Calculated properties

Crystal  Space group  System  Functional  Remark  CBM effective mass [m0]  measured
Ge3SiO8  C2/m  -  r²SCAN  -  0.31  -
Hf$_{2}$SnZrSi$_{4}$O$_{16}$  #71  -  r2SCAN+D3(BJ)-ATM  -  0.79  -
ZnAl6SnN8  Pm  -  r2SCAN+D3(BJ)  -  0.28  -
GaScO$_{3}$  #161  uniaxial [0001] strain of -3%  GLLB-SC  -  0.50  -
K$_{4}$SbVO$_{6}$  #143  -  GGA-PBE  -  1.57  -
Mo2S3Se  P3m1  +1.2% shear strain between [11-20] and [0001]  PBE+D3(BJ)  doubtful  0.57  -
InSc$_{2}$YN$_{4}$  #119  ε = +1.6% along [110], all other strain components zero  GGA-PBEsol  -  0.29  -
KI  Fm-3m  at 3 GPa  r²SCAN  doubtful  0.32  KI (Fm-3m) at ambient pressure: electron mass 0.536 m_e (polaron mass, cyclotron resonance)
CdPbBr$_{4}$  -  freestanding sheet  WC  -  0.54  -
h-BN  P63/mmc  +1.6% uniaxial strain along [11-20], other dimensions held  DFT-LDA  -  0.44  -
AlInO$_{3}$  #161  -  GGA-PBEsol  -  0.28  -
RuIn3  P42/mnm  +3% uniaxial strain along [001], other dimensions held  GGA-PBEsol  doubtful: the gap is so narrow that the bands may be inverted  0.64  -